Q: What does GGA-PBEsol give for a two-dimensional crystal of Sn$_{2}$HfTe$_{3}$S$_{2}$Se (remark: doubtful)?
A: The work function is 5.43 eV.

Task: estimate the r²SCAN result for Ge substituting for Si in YRu2Si2 [I4/mmm] (1 in 10).
Answer: a 4.175 Å, lattice constant c 9.564 Å, average distance from the dopant site to its 5 nearest neighbors 2.454 Å and change in cell volume per atom 0.641 %

Task: estimate the r²SCAN result for the (010) face of NbTaP$_{2}$ [Pc, no. 7] (14.1 Å film) (remark: doubtful: the gap is so narrow that the bands may be crossed or inverted).
Answer: theoretical energy gap 0.10 eV

Task: estimate the GGA-PBEsol result for the (100) face of MnCdS$_{2}$ [Pmn2$_{1}$, no. 31] (8.2 Å film).
Answer: largest atomic spin magnetic moment 4.232 Bohr magnetons

Task: estimate the HSE result for the (110) face of B1 sodium hydride (11.9 Å film).
Answer: theoretical lowest direct bandgap 4.348 eV

Task: estimate the r²SCAN result for the (110) surface of TiNbRuAl2 [I4mm] (6.5 Å film).
Answer: average nearest-neighbor distance 2.588 Å, vertical distance between the film's topmost and bottommost nuclei 4.814 Å and shortest nearest-neighbor distance 2.456 Å

Q: What does r²SCAN give for NbHf$_{2}$TiC$_{4}$ [P-1, no. 2]?
A: The N(E) within ~0.4 eV of E$_{F}$ is 0.212 states/eV per atom.

Q: What does r²SCAN give for the (010) face of Ga$_{3}$PAs$_{2}$ [Imm2, no. 44] (6.0 Å film)?
A: The valence band maximum below the vacuum level is 5.48 eV.